Computed values

Q: What does PBEsol give for a (110)-oriented surface of IrCu [P4/mmm] (3.8 Å film)?
A: The D(E) averaged from about 0.2 eV below to about 0.2 eV above E_F is 2.621 states/eV per atom.

Q: What does r²SCAN give for TaW3 [R-3m]?
A: The D(E) averaged from about 0.2 eV below to about 0.2 eV above E_F is 0.341 states/eV per atom and the mean Fermi velocity ⟨v_F⟩ is 7.608 10⁵ m/s.

Q: What does PBE give for Al2CS [R-3m] (remark: doubtful)?
A: The D(E) averaged from about 0.2 eV below to about 0.2 eV above E_F is 0.037 states/eV per atom.

Q: What does WC give for a (001)-oriented surface of orthorhombic chromium monoboride (4.4 Å film) (remark: doubtful)?
A: The D(E) averaged from about 0.2 eV below to about 0.2 eV above E_F is 1.229 states/eV per atom.

Q: What does r²SCAN give for the (001) surface of MoSi2-type Hf2Cu [I4/mmm] (5.5 Å film)?
A: The D(E) averaged from about 0.2 eV below to about 0.2 eV above E_F is 2.087 states/eV per atom.

Q: What does LDA give for the (110) surface of MnCoNi2 [Pmmm] (7.9 Å film) (remark: not the ground state; doubtful)?
A: The D(E) averaged from about 0.2 eV below to about 0.2 eV above E_F is 1.375 states/eV per atom and the largest local magnetic moment (spin contribution) is 2.818 Bohr magnetons.

Task: estimate the PBEsol result for a (100)-oriented surface of W2CoPtP2 [Pmn21] (4.0 Å film).
Answer: D(E) averaged from about 0.2 eV below to about 0.2 eV above E_F 1.019 states/eV per atom

Task: estimate the PBEsol result for a (10-10)-oriented surface of ZrReSi [P-62m] (6.0 Å film).
Answer: D(E) averaged from about 0.2 eV below to about 0.2 eV above E_F 0.685 states/eV per atom

Task: estimate the r²SCAN result for a (111)-oriented surface of Cu3Ni [Pm-3m] (4.1 Å film) (remark: doubtful).
Answer: D(E) averaged from about 0.2 eV below to about 0.2 eV above E_F 0.609 states/eV per atom

Task: estimate the r²SCAN result for a (100)-oriented surface of SrPd2P2 [I4/mmm] (8.4 Å film) (remark: doubtful).
Answer: D(E) averaged from about 0.2 eV below to about 0.2 eV above E_F 0.399 states/eV per atom

Task: estimate the r²SCAN result for PdNiGeSi [Pmn21] (remark: doubtful).
Answer: D(E) averaged from about 0.2 eV below to about 0.2 eV above E_F 0.263 states/eV per atom

Task: estimate the PBEsol result for a (110)-oriented surface of ZrCd2 [I4/mmm] (4.4 Å film).
Answer: D(E) averaged from about 0.2 eV below to about 0.2 eV above E_F 1.337 states/eV per atom